Simulation summary

According to r²SCAN+rVV10, the band of the O-H stretch of weakly hydrogen-bonded OH bonded to Si (the higher in wavenumber of 2 such; 2 modes per cell) at the reacting site before the step O-H* + SiMe2(NMe2)2 → O-SiMe(NMe2)2* + CH4 on hydroxylated (101) face of α-cristobalite SiO2 with 4.9 OH nm⁻² present as single silanols (slab model with a cell area of 1.6 nm²) (remark: not checked against measurements) has an integrated IR absorption intensity per cell, polarised along the surface normal of 8.4 km/mol.